Simulation summary

| Formula | Space group | System | Theory | Remark | Result | measured |
|---|---|---|---|---|---|---|
| HfSH2 | R3m | - | vdW-DF-cx | - | average volume per atom 10.8 Å³/atom | - |
| NaTl2InBr4 | P2/m | - | r²SCAN | - | frequency of the lowest Γ-point optical mode (negative values denote imaginary frequencies) 21.42 cm⁻¹; average electronic part of the relative permittivity 4.484; isotropically averaged refractive index n(λ → ∞) 2.118 | - |
| Zr2N2Te | P63/mmc | +1% biaxial strain in the (0001) plane | HSE | without LO-TO splitting | highest optical phonon frequency at Γ 651 cm⁻¹ | - |
| BaGeO | R-3m | - | GGA-PBEsol | - | DOS within ~0.2 eV of EF 0.391 states/eV per atom; GH 13.04 GPa; VRH Young's modulus 33.73 GPa; C11 84.40 GPa; C12 44.49 GPa; C13 6.96 GPa | - |
| CuPS3 | P42/mnm | +3.6% uniaxial strain along [001] | r²SCAN | - | frequency of the lowest Γ-point optical mode (negative values denote imaginary frequencies) 42.82 cm⁻¹; average electronic part of the relative permittivity 6.655; isotropically averaged refractive index n(λ → ∞) 2.580 | - |
| chalcopyrite ZnGeN2 | - | -0.5% biaxial strain in the (001) plane | r²SCAN | - | computed lowest direct band-gap energy E_dir 2.060 eV | unstrained ZnGeN2 (Pna21): band gap = 3.2 eV |
| VCoSi | F-43m | - | PET-OMat-S (machine-learned potential) | - | GH 95.86 GPa; VRH Young's modulus 246.2 GPa; C11 315.4 GPa; C12 127.7 GPa; C44 97.22 GPa; isotropic Poisson ratio (VRH) 0.284 | - |
| CuTl3Sb2Te2 | P-4m2 | - | GGA-PBEsol | - | frequency of the lowest Γ-point optical mode (negative values denote imaginary frequencies) 16.87 cm⁻¹ | - |